Computed values

[r2SCAN+rVV10] PtTa2Te5Se (space group Cm): density of states within about 0.2 eV of the Fermi energy = 0.214 states/eV per atom
[HISS+SOC] CaCd2SSe2 (space group Imm2): electron effective mass = 0.20 m_0
[PBEsol] Co6PtNi5 (space group Immm): magnetic moment per atom = 1.15 μ_B/atom
[revTPSS] GaAlP2 (space group R3m): mh* (harmonic average over directions) = 0.279 m_0
[r2SCAN] KSmO2 (space group R-3m), +2.25% uniaxial strain along [11-20]: largest single-site spin moment (m_max) = 4.871 μ_B
[PBEsol] CrCo2 (space group Cmcm), -2% biaxial strain in the (001) plane: average volume per atom = 9.9 Å³/atom
[r2SCAN+rVV10] Zr3HfSe2Te6 (space group P2/m): lattice constant a = 9.493 Å, b = 3.941 Å, lattice parameter c = 9.620 Å, crystal density = 6.349 g/cm3, average distance from each atom to its closest neighbor = 2.803 Å, β (conventional cell) = 91.01 degrees
[SevenNet-0 (machine-learned potential)] EuCuBi (space group P63/mmc): formation energy per atom = -0.53 eV/atom
[HSE06] Cd2Hg3S5 (space group R3m), +2.4% uniaxial strain along [1-100]: theoretical band gap Eg = 0.88 eV
[r2SCAN] Cs3Na2Cl3IBr (space group I-4m2): electron effective mass = 0.43 m_0
[optPBE-vdW] rhombohedral KNbO3 (space group R3m), +0.75% shear strain between [11-20] and [1-100]: strain energy = 0.157 meV/atom, τ = 0.534 GPa
[r2SCAN] PbLa2ZrO6 (space group R32): average volume per atom = 17.5 Å³/atom